Simulation summary

PBEsol predicts that the (010) Mn3NaO6 surface (space group C2/m, monoclinic) (d_slab = 12.6 Å) has a maximum local spin moment of 3.116 μ_B.
r²SCAN+rVV10 gives the (100) Cl4Cs2F2Mn surface (space group I4/mmm, tetragonal) (d_slab = 6.9 Å) a maximum local spin moment of 2.659 μ_B.
r2SCAN gives GdCuS2 (space group P21/c) a maximum local spin moment of 7.001 μ_B.
PBEsol predicts that H8Mn4O19P4S (space group P1, triclinic) (remark: not the ground state) has a maximum local spin moment of 3.347 μ_B.
EV93 gives α-Cu3O8V2 (space group P-1, triclinic) a maximum local spin moment of 0.622 μ_B.
r2SCAN predicts that a neutral Te vacancy (site 3 of 4) in Ga4InTe7 (space group Pmn21, orthorhombic) (24-site supercell) has a maximum local spin moment of 0.239 μ_B.
r2SCAN gives Ba2CuO7Si2 (space group P-421m, tetragonal) a maximum local spin moment of 0.700 μ_B.
HISS predicts that I6KMnSb (space group P312, trigonal) has a maximum local spin moment of 4.747 μ_B.
MS-PBEl predicts that F substituting for O in AlNbO4 (space group F-43m) (1 in 16) (remark: doubtful: differences from other cells or methods may come from unequal k-meshes, smearings or other settings) has a maximum local spin moment of 0.735 μ_B.
PBEsol gives a Cu dopant on a Co site (site 4 of 5) in Co5NiPd2 (space group R3m, rhombohedral) (20% Cu-doped) a maximum local spin moment of 1.771 μ_B.
r2SCAN gives the (11-20) surface of RuTlF6 (space group R-3m) (11.5 Å film) a maximum local spin moment of 2.173 μ_B.
PBEsol predicts that a Rb dopant on a Ba site in rhombohedral BaO3Ti (space group R3m, rhombohedral) (sublattice concentration 1/9) has a maximum local spin moment of 0.039 μ_B.
PBEsol+SOC gives Cl3MnRb (space group P4/mbm, tetragonal) (remark: not the ground state) a maximum local spin moment of 4.456 μ_B and a maximum absolute site-resolved orbital moment m_orb of 0.002 μ_B. As measured, Cl3MnRb (phase not stated) has an ordered moment of 4.2 μB (for Mn, 4.2 K, from (102) magnetic line, neutron diffraction).
r2SCAN gives the (10-10) AlCCrTa surface (space group P63mc, hexagonal) (d_slab = 10.3 Å) (remark: doubtful: differences from other cells or methods may come from unequal k-meshes, smearings or other settings) a maximum local spin moment of 2.750 μ_B.
r2SCAN gives the (001) AsCrTe surface (space group P213, cubic) (d_slab = 9.4 Å) a maximum local spin moment of 3.305 μ_B.
SOGGA predicts that CoF5Y (space group C2/c, monoclinic) has a maximum local spin moment of 2.690 μ_B.